{"compound": "IrPdIn2", "space_group": "P4/mmm, no. 123", "method": "r²SCAN", "maximum ρλ over the transport axes [×10⁻¹⁶ Ω m²]": 16.7}
{"compound": "3R-LiTiS2", "method": "r²SCAN", "R at λ = 450 nm [%]": 27, "R at λ = 550 nm [%]": 23, "R at λ = 633 nm [%]": 18, "R at λ = 650 nm [%]": 18}
{"compound": "MgPdPt", "space_group": "Pnma, no. 62", "method": "r²SCAN", "color coordinate L*": 81, "color coordinate a*": 1, "b* coordinate in CIELAB colour space": 4, "CIE 1976 a,b chroma": 4}
{"compound": "Rb2KAg3P2", "space_group": "R-3m", "method": "r²SCAN+rVV10", "cell volume per atom [A^3/atom]": 27.5}